1. LiLuZrPt [F-43m]: r2SCAN net spin moment 0.0 μB/atom
2. Li2MnF4 [Aea2, #41]: r2SCAN+U formation energy from the elements -3.0 eV per atom
3. PaOCl3 [C2/m, #12]: PBE0 E_g^PBE0 4.84 eV
4. Cs4Co2Fe2O9 [P-3, #147]: r2SCAN+rVV10 formation energy from the elements -1.6 eV per atom
5. KNb(CN)3 [P-3m1, #164]: r2SCAN maximum local magnetic moment 0.48 Bohr magnetons, net magnetization 0.00 T, energy gain of the FM state over the most stable alternative spin configuration -63 meV per magnetic atom
6. TiH [Pnma, #62]: PBEsol formation energy from the elements -0.4 eV per atom
7. AgF2 [Cmce, #64]: r2SCAN maximum local magnetic moment 0.48 Bohr magnetons, net magnetization 0.00 T [lab value: AgF2 (orthorhombic, Pbca): ordered moment = 0.66 μB (for Ag, 4.2 K)]
8. Mg2(SO4)(TeO3) [P1, #1]: HSE06 calculated E_g 6.1 eV